compound	space group	system	method	remark	result
H interstitial near the interface between HfO2 and In-terminated InP(001)	-	4.5 Å into the InP from interface 2, the lower cation-terminated (001) face of InP against HfO2, bonded to 1 H at charge +1, bonded to 1 In at charge -1	r2SCAN	one site in one model; one charge is only metastable; the defect moves or rebonds away from this site; its depth differs with its charge; the same calculation in HSE06 missed its lab check	thermodynamic charge transition level ε(+1/0) referenced to the InP valence band maximum 2.87 eV; thermodynamic charge transition level ε(+1/-1) referenced to the InP valence band maximum 1.76 eV
decomposition CHCHC* → CHC* + CH* on MoSi2(110) (tetragonal, Mo/Si-terminated)	-	-	harmonic transition-state theory on r²SCAN+rVV10//rev-vdW-DF2	the same calculation in rev-vdW-DF2 missed its lab check on barriers	log10 kf(200 °C) in s⁻¹ -8.9; log10 kf(300 °C) in s⁻¹ -4.9; log10 kf(400 °C) in s⁻¹ -2.2; log10(k_rev/s⁻¹) at 300 °C, per site at unit coverages -5.0
beta-silicon nitride	P63/m	phosphorus-for-silicon substitution (P_Si), q = -3, P relaxed into a vacancy–P_i-like complex, phonon–electron scattering omitted, n_def = 1 × 10^20 cm^-3, directional avg.	PBEsol (partly with r²SCAN force constants) + T-matrix and Boltzmann transport	the same calculation in r2SCAN missed its lab check on dopants that give free carriers; the defect's scattering is probably a little low; may not be converged in the phonon mesh; this method makes the pure crystal's conductivity far too high	lattice thermal conductivity κL at 200 K 96.9 W/(m K); lattice thermal conductivity κL at 400 K 53.0 W/(m K); lattice thermal conductivity κL at 600 K 38.4 W/(m K)
cubic zinc telluride	F-43m	under uniaxial tension along [110], all other stress components relaxed	r2SCAN	-	elastic strain energy per atom under a tensile strain of 15% 99.0 meV/atom; elastic strain energy per atom under a tensile strain of 17.5% 126.7 meV/atom; elastic strain energy per atom under a tensile strain of 20% 155.5 meV/atom; elastic strain energy per atom under a tensile strain of 22.5% 184.7 meV/atom; elastic strain energy per atom under a tensile strain of 25% 214.0 meV/atom; elastic strain energy per atom under a tensile strain of 27.5% 242.8 meV/atom